Calculations on an O atom (bonded to 1 In, 1 Ga and 1 Zn at 1.82 to 2.11 Å) in a-InGaZnO (In:Ga:Zn = 1:4:1) (defect-free, quenched sample 5) with HSE06 on r²SCAN geometries (remark: such values missed their lab check; a learned potential made the glass) yield an electric quadrupole coupling constant C_Q of the O-17 nucleus of 5.51 MHz.